First-principles data

Ti3Mo2Zn [Cmmm]
functional: MACE-MPA-0 (machine-learned potential)
arithmetic mean of the Voigt and Reuss shear moduli: 54.31 GPa
VRH-averaged elastic modulus E: 142.8 GPa
Hill-averaged Poisson ratio: 0.314
polycrystalline longitudinal sound velocity: 5.336 km s⁻¹
transverse elastic wave velocity in the polycrystal: 2.778 km s⁻¹
Debye temperature (elastic): 369.1 K

Mg3Ir2RuIn3 [P-62m, No. 189]
functional: SevenNet-l3i5 (machine-learned potential)
arithmetic mean of the Voigt and Reuss shear moduli: 33.74 GPa
VRH-averaged elastic modulus E: 92.01 GPa
elastic stiffness coefficient c11: 182.6 GPa
elastic stiffness coefficient c12: 103.3 GPa
elastic stiffness coefficient c13: 84.26 GPa
elastic stiffness coefficient c33: 129.1 GPa

Fe2Bi2O7 [C2/m, No. 12]
functional: r2SCAN
remark: doubtful
arithmetic mean of the Voigt and Reuss shear moduli: 32.30 GPa
VRH-averaged elastic modulus E: 81.26 GPa
Hill-averaged Poisson ratio: 0.258
polycrystalline longitudinal sound velocity: 3.926 km s⁻¹
transverse elastic wave velocity in the polycrystal: 2.242 km s⁻¹
Debye temperature (elastic): 300.3 K

CsNaMgSe2 [I-4m2]
functional: PET-OMAD-S (machine-learned potential)
arithmetic mean of the Voigt and Reuss shear moduli: 11.70 GPa
VRH-averaged elastic modulus E: 29.40 GPa
elastic stiffness coefficient c11: 45.86 GPa
elastic stiffness coefficient c12: 11.62 GPa
elastic stiffness coefficient c13: 9.21 GPa
elastic stiffness coefficient c33: 32.07 GPa

SrCaO2 [I41/amd]
functional: PET-OMat-S (machine-learned potential)
arithmetic mean of the Voigt and Reuss shear moduli: 61.91 GPa
VRH-averaged elastic modulus E: 151.9 GPa
elastic stiffness coefficient c11: 173.7 GPa
elastic stiffness coefficient c12: 49.34 GPa
elastic stiffness coefficient c13: 51.65 GPa
elastic stiffness coefficient c33: 182.8 GPa

Al4NP2As [P-4m2, No. 115]
functional: LDA
arithmetic mean of the Voigt and Reuss shear moduli: 53.33 GPa
VRH-averaged elastic modulus E: 135.8 GPa
elastic stiffness coefficient c11: 186.3 GPa
elastic stiffness coefficient c12: 51.88 GPa
elastic stiffness coefficient c13: 75.14 GPa

NaSr2CsCl6 [R3, No. 146]
functional: PBEsol
arithmetic mean of the Voigt and Reuss shear moduli: 7.18 GPa
VRH-averaged elastic modulus E: 19.30 GPa
elastic stiffness coefficient c11: 29.98 GPa
elastic stiffness coefficient c12: 16.32 GPa
elastic stiffness coefficient c13: 16.68 GPa

CaV2O6 [C2/m, No. 12]
functional: PBEsol
arithmetic mean of the Voigt and Reuss shear moduli: 26.85 GPa
VRH-averaged elastic modulus E: 61.15 GPa
Hill-averaged Poisson ratio: 0.139
polycrystalline longitudinal sound velocity: 4.603 km s⁻¹
transverse elastic wave velocity in the polycrystal: 2.981 km s⁻¹
Debye temperature (elastic): 399.0 K